Computed values

reaction cyclo[C(CH3)(NCH3)N(CH3)SiH]* → SiHC(CH3)(NCH3)2* on Ni/Si-terminated NiSi(010) (axes b < a < c)
functional: rev-vdW-DF2
breaking Si-N bond distance at the TS: 2.45 angstrom
imaginary frequency of the transition state (magnitude, rigid slab): 204 cm^-1
total net Bader charge of the adsorbed species in the TS geometry: -1.03 e
zero-point energy contribution to the forward activation barrier: -0.04 eV